formula & system & method & remark & orientationally averaged static electronic polarizability [Å³] \\
\hline
gaseous Fe(CO)3(PF3) & name: tricarbonyl(trifluorophosphine)iron & ωB97M-V without VV10//ωB97X-D3(BJ) & not checked against measurements; a ground state's spin is unsure & 15.4 \\
gaseous Co(acac)(CO) & name: (acetylacetonato)(carbonyl)cobalt & ωB97M-V without VV10//ωB97X-D3(BJ) & not checked against measurements & 17.1 \\
gaseous SePhCl & name: chloro(phenyl)selenium & ωB97M-V without VV10//ωB97X-D3(BJ) & not checked against measurements & 16.9 \\
gaseous As(iPr)3 & name: triisopropylarsine & ωB97M-V without VV10//ωB97X-D3(BJ) & not checked against measurements & 21.8 \\
gaseous Te(NEt2)(OH) & name: (diethylamido)(hydroxo)tellurium & ωB97M-V without VV10//ωB97X-D3(BJ) & not checked against measurements & 15.3 \\
gaseous BH(iPr)2 & name: diisopropylborane & ωB97M-V without VV10//ωB97X-D3(BJ) & not checked against measurements & 13.6 \\
gaseous AsH(NEt2)2 & name: bis(diethylamino)arsine & ωB97M-V without VV10//ωB97X-D3(BJ) & not checked against measurements & 22.1 \\
gaseous NbF4(NEtMe) & name: (ethylmethylamido)tetrafluoroniobium & ωB97M-V without VV10//ωB97X-D3(BJ) & not checked against measurements & 13.1 \\